DFT results

PET-MAD-S 1.6+D3(BJ) (machine-learned potential) predicts that a neutral Se vacancy (site 9 of 9) in Ta2Sn3SSe9 [P1] (30-atom cell, from the pure elements) has a ΔEf of 1.63 eV.

SevenNet-l3i5+D3(BJ) (machine-learned potential) gives the neutral Ge_Sn defect (next to 3 S and 3 Se) in trigonal SnGeSSe3 [#156] (36-atom cell, chemical potentials of the pure elements) a ΔEf of 0.59 eV.

PET-OMAD-S (machine-learned potential) predicts that the neutral Pd_Nb defect in tetragonal TiNbPdZn [#99] (32-atom cell, chemical potentials of the pure elements) has a ΔEf of -0.57 eV.

r2SCAN meta-GGA gives the neutral V_Cs defect (site 4 of 4) in triclinic Cs4FeO3 [#2] (32-atom cell, chemical potentials of the pure elements) a ΔEf of 0.84 eV.

MACE-MPA-0+D3(BJ) (machine-learned potential) gives the neutral V_S defect (site 4 of 7) in trigonal ordered MoS1.75Te0.25 [#156] (36-atom cell, chemical potentials of the pure elements) a ΔEf of 3.09 eV.

HSE06 hybrid DFT predicts that the neutral V_Ga defect in trigonal Sr3TaGa2O9 [#164] (30-atom cell, chemical potentials of the pure elements) (remark: doubtful: it includes the strain energy of another functional's geometry) has a ΔEf of 12.25 eV.

r2SCAN meta-GGA gives the neutral V_Al defect (next to 6 Al, 3 Cu and 3 Ni) in rhombohedral Ni2CuAl2 [#160] (35-atom cell, chemical potentials of the pure elements) a ΔEf of 1.42 eV.

PET-MAD-S 1.6 (machine-learned potential) predicts that a neutral Zr-on-Nb antisite in ZrTiNbN3 [C2/c] (36-atom cell, from the pure elements) has a ΔEf of -1.59 eV.

DFT (PBEsol) predicts that a neutral Sb-on-In antisite (next to 4 As) in In2Al4As3Sb3 [P3m1] (48-atom cell, from the pure elements) (remark: doubtful) has a ΔEf of 1.70 eV.

HSE06 hybrid DFT predicts that the neutral V_S defect (site 2 of 4) in rhombohedral CdS [#160] (32-atom host supercell, Cd-rich regime) has a ΔEf of 1.50 eV.

rVV10 gives the neutral Se_Sn defect (site 2 of 3) in triclinic Sn3PtS4Se4 [#1] (24-atom cell, chemical potentials of the pure elements) a ΔEf of 1.66 eV.

DFT (PBEsol) predicts that the neutral Ru_Sc defect in trigonal Sc3Ru2In3 [#157] (24-atom cell, chemical potentials of the pure elements) has a ΔEf of 1.93 eV.

r2SCAN meta-GGA predicts that a neutral Au vacancy (next to 2 Au, 6 Ni and 4 Sn) in Ni3Au2CuSn2 [Pm] (32-atom cell, from the pure elements) (remark: doubtful: it includes the strain energy of another functional's geometry) has a ΔEf of -0.02 eV.

MACE-MPA-0 (machine-learned potential) gives the neutral O_i defect in tetragonal Sc12TiIn3 [#123] (32-atom cell, chemical potentials of the pure elements) a ΔEf of -6.36 eV.

r²SCAN+D3(BJ)-ATM predicts that the neutral V_Zr defect in monoclinic Y2ZrO5 [#15] (32-atom cell, chemical potentials of the pure elements) (remark: doubtful: the cell, or its vacuum, may be too small for this result) has a ΔEf of 16.38 eV.

rev-vdW-DF2 gives a neutral Pd vacancy (site 3 of 4) in Sr3YPd8 [Cm] (36-atom cell, from the pure elements) (remark: doubtful: it includes the strain energy of another functional's geometry) a ΔEf of 1.91 eV.